PBE gives CaZrRh2In10 (Pmmm) (-3.6% uniaxial strain along [001]) a first-shell Rh bond distance (max.) of 2.794 angstrom and a mean transverse normal strain of 1.095 %.